DFT results

compound  system  method  remark  result
CH3C(CH2)CH3* + O* → CH3C(CH2)CH2* + OH* on Mo(321)  -  optB88-vdW//rev-vdW-DF2  not checked against measurements  ΔE_rxn (species adsorbed separately) -0.08 eV
OH(a) → H(a) + O(a) dissociation step on the Ru(10-15) facet  -  optB88-vdW//rev-vdW-DF2  not checked against measurements  ΔE_rxn (species adsorbed separately) -0.38 eV
amorphous SiO2 with 4.1×10¹⁴ OH/cm²  reaction O-H* + Ru(PhEt)(Et-chd) → O-Ru(PhEt)(Et-chd·H)* (Ru(PhEt)(Et-chd) = (1-ethyl-1,4-cyclohexadiene)(ethylbenzene)ruthenium) at a full inhibitor layer of trimethoxy(propyl)silane (bound by Si(nPr)(OMe)3 + H* → SiC5H13O2* + CH4O; 2.8 per nm²), less one molecule per cell,, 1.45 nm² cell  r²SCAN+rVV10  not checked against measurements; one patch of a glass that a learned potential made; the slab has a lower form  energy of the adsorbed products relative to the separated reactants -0.01 eV